We ran DFT (r2SCAN) on interstitial H near the amorphous-SiO2-on-amorphous-InGaZnO4 interface (model 2) (3.1 Å deep in the amorphous InGaZnO4 measured from interface #1, number of bonds: 1 to O for charge +1 e, 1 to Zn for charge -1 e) (remark: one site in one model; one charge is only metastable; its depth differs with its charge; the same calculation in HSE06 missed its lab check) and found that its ε(+1/-1) − E_VBM, a-InGaZnO4 is 2.57 eV.